formula & space group & system & theory & remark & isotropic ²⁷Al hyperfine coupling a [MHz] & axial ²⁷Al hyperfine coupling b (A∥ = a + 2b) [MHz] \\
\hline
alpha-Al$_{2}$O$_{3}$ & R$\bar{3}$c & Ru substitutional on Al, charge +1, spin 1, about C1 symmetry, nucleus: Al with 6 O at 1.83 to 2.02 Å, 2.85 Å from the atom with the most spin & DFT-HSE06 & the isotropic part lacks core polarization & 7.17 & 0.97 \\
wurtzite AlN & P63mc & Li on Al's site next to Ti on Al's site, charge -2, spin 1/2, about Cs symmetry, nucleus: Al with 4 N at 1.83 to 1.90 Å, 2.95 Å from the atom with the most spin, mean of 2 alike & PBEsol on HSE06 geometries & the isotropic part lacks core polarization & 16.2 & 0.44 \\